amorphous In-Zn oxide (In:Zn = 1:2), In atom (bonded to 6 O; 3.84 Å from the defect) at interstitial H (charge -1; as H on metal; nearest metals Zn at 1.6 Å, In at 2.2 Å, Zn at 2.4 Å, Zn at 3.1 Å and In at 3.3 Å)
functional: r²SCAN
remark: such values missed their lab check, which had only other elements; a learned potential made the glass; usually not the lowest form at this charge
C_Q(¹¹⁵In): 101 MHz
asymmetry parameter η of the electric field gradient tensor: 0.70